Computed values

Formula, Space group, System, Theory, Remark, Result
Ti on Mo's site beside an adatom of H in free-standing monolayer 2H-MoSe2, -, -, r2SCAN+rVV10 with spin–orbit coupling, the same atoms are lower as another defect; such values missed their lab check, transition level above valence band (0/-1) 0.50 eV; transition level below conduction band (0/-1) 0.97 eV; transition level relative to the vacuum level (0/-1) -4.98 eV
alpha-quartz SiO2, P3221, "C on O's site, net spin 1 μB at charge +1 and 2 μB at charge 0, in a metastable form at charge 0", DD-r2SCAN, one charge is never the lowest (negative U), transition level above valence band (+1/0) 6.45 eV; transition level below conduction band (+1/0) 4.13 eV
In adsorbed on free-standing single-layer h-BN, -, -, r2SCAN+rVV10 with spin–orbit coupling, such values missed their lab check, transition level above valence band (+1/0) 1.88 eV; transition level relative to the vacuum level (+1/0) -4.16 eV
zinc-blende InP, F-43m, Sr on In's site, DD-RSH-CAM, a charge may not be stable; this method missed its lab check, transition level above valence band (+1/0) 0.30 eV; transition level below conduction band (+1/0) 1.15 eV; transition level above valence band (0/-1) 0.36 eV; transition level below conduction band (0/-1) 1.09 eV